Calculated properties

Compound, Case, Functional, Remark, Gibbs free energy at 25 °C of the upper point relative to the lower point (points taken from the ωB97M-V barrier) [kJ/mol]
the aqueous cleavage of the Si-O bond of Si(OH)3-OSiF3 (a cluster model of SiO2) by H3PO4, "3 further explicit waters, etchant at 1 mol/L, associative path", B3LYP-D4/C-PCM, this method missed its lab check, 55.5